DFT results

Zr3KO6 (Cm) | SevenNet-l3i5 (machine-learned potential) | min. optical phonon freq. at Γ (imag. as negative): 76.64 cm^-1
CdMnSSe (Pmm2) | LDA | largest local magnetic moment (spin contribution): 4.067 Bohr magnetons
NiCu5Cr2 (I4/mmm), constrained to the Cr2Co5Ni lattice | r²SCAN+rVV10 | DOS within ~0.2 eV of E_F: 0.414 states/eV per atom | spin polarization around the Fermi energy: 37.02 % | largest local magnetic moment (spin contribution): 3.300 Bohr magnetons
ZrS2 (P63mc), -0.5% (0001) biaxial strain | HSE06+D3 | relative change in the (0001) interplanar spacing: 0.238 %
L21 SnCuNi2, +3% shear deformation between [110] and [001] | PET-OMat-S (machine-learned potential) | E_strained − E_unstrained: 3.207 meV atom⁻¹ | shear stress τ: 2.583 GPa
ZnIn2GeO6 (R3), -0.8% uniaxial strain along [0001] | PBEsol | E_strained − E_unstrained: 0.531 meV atom⁻¹ | applied uniaxial stress (σ > 0 for tension): -1.343 GPa
CdMg2GeS4 (Cm) | r²SCAN+rVV10 | longest Ge bond length in the first coordination shell: 2.951 Å
FeMg6Ge2 (P-62m), -4.5% biaxial strain in the (11-20) plane, other dimensions held | HSE03 | DOS within ~0.2 eV of E_F: 0.276 states/eV per atom | spin polarization around the Fermi energy: -19.20 % | largest local magnetic moment (spin contribution): 3.000 Bohr magnetons